CdAlSbS [R3m], Cd vacancy | DD-RSH-CAM (remark: further charges may be stable) | trap level E_t − E_v (-1/-2) 0.58 eV | trap depth E_c − E_t (-1/-2) 0.67 eV